Formula, Method, Thermal ionization energy of the first trapped electron [eV], Relaxation energy (1st e⁻) [eV]
fourfold vacancy beside Sc in HfO2 at Δμ(O) = −3 eV, "r²SCAN (Freysoldt)", 1.84, 1.09